Simulation summary

CaPd3B in Pm-3m, No. 221 was studied in PBEsol, where its density of electronic states g(E) within roughly 0.2 eV on either side of the Fermi level equals 0.717 states/eV per atom, its elastic constant C11 equals 214.4 GPa, its elastic constant C12 equals 102.6 GPa and its elastic constant C44 equals -4.58 GPa.
Within PBEsol, Ag2CuInS4 in I-42m, No. 121 (+1.6% biaxial strain in the (001) plane, other dimensions held) (remark: doubtful: the average over energy may be far from the value at the Fermi level itself, and can even change the other way) is found to have a density of electronic states g(E) within roughly 0.2 eV on either side of the Fermi level of 0.694 states/eV per atom.